Calculated properties

| Formula | Space group | Method | Result |
|---|---|---|---|
| Bi5Se5S2 | C2/m | r²SCAN+rVV10 | mass per unit volume 7.42 g cm⁻³; decomposition energy (negative if stable) 61 meV/atom; cohesive energy 3.05 eV atom⁻¹; electronic DOS g(E_F) 0.28 per eV per atom |
| VPaO5 | Pbcm | hybrid DFT (HSE06) | computed direct gap E_g^dir 3.19 eV; mass per unit volume 6.44 g cm⁻³; decomposition energy (negative if stable) 22 meV/atom |
| Ga4Ni4Y3 | I-43m | DFT (r2SCAN) | magnetic moment 0.14 μ_B/atom |
| Mg2SrP2 | P-3m1 | G₀W₀@r²SCAN | p-type Fermi surface complexity factor N_v*K* from G0W0 2.1; hole mass m_h at the G_0W_0 level (min. over directions) 0.82 m_0; maximum directional hole effective mass (G₀W₀) 0.90 m_0; assured hole Fermi-surface complexity factor N_v*K* at the G₀W₀ level 2.1; assured DOS mass m_d* for holes from G₀W₀ 1.39 m_0 |
| W2Bi3AsO12 | P1 | AMSET without the carriers' screening of phonons (r²SCAN's bands fitted to HSE06's, with spin-orbit coupling) | ratio of POP to total scattering rate for electrons in the pristine crystal at T = 900 K 87 %; thermoelectric power factor (PF) anisotropy ratio, best/worst axis, with electron doping optimised for the best axis (AMSET, T = 900 K) 15.5; AMSET power factor at 900 K and optimal electron doping along the most favourable axis 5.3 μW/(cm K²); σ (AMSET, n_e = 10¹⁹ cm⁻³, T = 900 K) 2 S/cm; electron drift mobility μ computed using AMSET at a carrier density of 10¹⁹ cm⁻³ and 900 K 1 cm2/V·s |
| SnS2O6F2 (10-4) | P21/c | r²SCAN+rVV10 | specific surface energy 0.25 J/m² |
| Ag3LiO4 | P-43n | DFT (r2SCAN) | formation enthalpy -0.52 eV atom⁻¹ |
| Sn4Pd2Pr | Pnma | r²SCAN+rVV10 | mass per unit volume 8.66 g cm⁻³; decomposition energy (negative if stable) 41 meV/atom; electronic DOS g(E_F) 0.42 per eV per atom |
| Fe2P2O7 | P-1 | r²SCAN+U | shear modulus 51 GPa; Young's modulus 133 GPa |
| Ca2Pd2In | C2/c | DFT (r2SCAN) | mass per unit volume 5.90 g cm⁻³; decomposition energy (negative if stable) -34 meV/atom; cohesive energy 3.72 eV atom⁻¹; electronic DOS g(E_F) 0.28 per eV per atom |
| Zr5O2 | C2/c | phonons alone in r²SCAN, at 300 K | electron mean free path λ at 300 K (r2SCAN) 4.9 nm |
| Mn6O12H | Cc | an independent-particle absorption spectrum (r²SCAN, shifted to HSE06's gap) | static birefringence Δn (IPA) 0.587; spread of the absorption onset energy E_onset between polarisations 0.00 eV; long-wavelength refractive index (IPA) 2.95; ion-clamped dielectric constant within the independent-particle approximation (IPA) 8.71; theoretical maximum solar cell efficiency for a film 100 nm thick 22.3 %; computed blueshift of the optical absorption onset from the electronic band gap 0.30 eV |